Calculated properties

compound, system, theory, remark, initial-state O 1s core-level binding energy shift relative to the O average in the defect-free film [eV], "O 1s BE shift (initial state only, same atom, defective minus pristine) [eV]"
low-density non-crystalline InGaZnO4 (mass density 5.24 g/cm³), "O atom (bonded to 2 In, 1 Ga and 1 Zn; 2.68 Å from the defect) at an O vacancy holding one H (charge -1; as H on metal; the missing O was bonded to 2 In, 1 Ga and 1 Zn; nearest metals Zn at 1.8 Å, Ga at 1.9 Å, In at 2.0 Å, In at 2.6 Å and In at 3.8 Å)", r2SCAN, "not checked against measurements; a learned potential made the glass; it may ionize in a larger cell; metals trap two of the electrons, and in HSE06 such forms are almost never as stable as charge +1; without the cell's charged background, about 0.2 eV higher per unit of positive charge; with the core hole its sign may differ", 0.37, 0.10
amorphous In-Ga-Zn oxide (In:Ga:Zn = 10:1:1), "O atom (bonded to 2 In and 2 Zn; 2.75 Å from the defect) at interstitial H (charge -1; as H on metal; nearest metals In at 1.9 Å, In at 1.9 Å, In at 2.4 Å, Zn at 2.7 Å and In at 3.0 Å)", r2SCAN, "not checked against measurements; a learned potential made the glass; usually not the lowest form at this charge; without the cell's charged background, about 0.2 eV higher per unit of positive charge; with the core hole its sign may differ", -0.23, 0.01
amorphous In2O3, "O atom (neighbours In at 2.10 Å (which has 5 O), In at 2.11 Å (6 O), In at 2.13 Å (5 O); 2.68 Å from the defect) at interstitial H (charge -1; as H on metal; nearest metals In at 1.8 Å, In at 2.0 Å, In at 2.5 Å, In at 3.3 Å and In at 3.7 Å)", r2SCAN, "not checked against measurements; a learned potential made the glass; usually not the lowest form at this charge; without the cell's charged background, about 0.2 eV higher per unit of positive charge; with the core hole its sign may differ", -0.51, -0.76
non-crystalline In-Ga oxide of metal composition In:Ga = 1:1, "O atom (bonded to 3 In and 1 Ga; 2.99 Å from the defect) at an O vacancy (charge +2; the missing O was bonded to 1 In and 2 Ga; nearest metals Ga at 1.8 Å, In at 2.3 Å, Ga at 2.7 Å, Ga at 2.8 Å and In at 3.2 Å)", r2SCAN, "not checked against measurements; a learned potential made the glass; includes a lasting rearrangement of the glass; without the cell's charged background, about 0.2 eV higher per unit of positive charge; with the core hole its sign may differ", 0.41, 0.01